First-principles data

HCOOH* → COOH* + H* on Cp-precovered Ru(0001) (1.3 Cp/nm²), periodic surface cell of 1.59 square nanometres | r2SCAN+rVV10//rev-vdW-DF2 (remark: the same calculation in rev-vdW-DF2 missed its lab check on clean surfaces' barriers; any barrier to entering the layer is left out) | Ea,app (from the gas-phase reactant): -0.90 eV
dissociation of adsorbed SiH(CH3)3 into Si(CH3)3* and H* on Ir(111) bearing 1.9 hexafluoroacetylacetonate per nm², 1.61 nm² cell, hfac: hexafluoroacetylacetonate | r2SCAN+rVV10//rev-vdW-DF2 (remark: the same calculation in rev-vdW-DF2 missed its lab check on clean surfaces' barriers; any barrier to entering the layer is left out; the top lies below the separated reactants or products) | Ea,app (from the gas-phase reactant): -1.18 eV
Mo(N(CH3)2)4(ads) → Mo(CH3NCH2)(N(CH3)2)3(ads) + H(ads) on the Mo(321) surface precovered with 6.6 CO per nm², periodic surface cell of 1.67 square nanometres | r2SCAN+rVV10//rev-vdW-DF2 (remark: the same calculation in rev-vdW-DF2 missed its lab check on clean surfaces' barriers) | Ea,app (from the gas-phase reactant): -2.42 eV | ETS(covered) − ETS(clean), both relative to the gas phase: 1.85 eV
reaction Rh(EtCp)(chd)* → Rh(cyclo[C(CHCH3)CHCHCHCH])(chd)* + H* on Rh(111) precovered with 7.6 O per nm², 1.57 nm² cell, chd: 1,3-cyclohexadiene | RPBE//rev-vdW-DF2 (remark: the layer has a lower arrangement that the search missed; the barrier may be too high, as the path starts above the reactants' lowest state; counts from the reactant's rearranged layer; the top may be too high, as its layer is in a higher form than the reactant's; the search may have missed a lower arrangement of the layer; any barrier to entering the layer is left out) | Ea,app (from the gas-phase reactant): 2.07 eV